When the v_Zr⁰ defect (next to 2 C and 1 O) in Zr4CO (Pnc2, #30) (calculated in a cell of 24 atoms) is calculated with AM05, the DOS near E_F (about ±0.4 eV) is 0.743 states/eV per atom.